DFT results

rev-vdW-DF2 gives CH3C(O)N on Co(0001) a d_min(N–Co), adsorbate N to surface Co of 1.92 Å, a d_min(O–Co), adsorbate O to surface Co of 2.02 Å, a maximum C-H bond length within the adsorbate of 1.10 Å, an intra-adsorbate C–C bond length of 1.50 Å, an intra-adsorbate C–N bond length of 1.35 Å and an intra-adsorbate C–O bond length of 1.28 Å.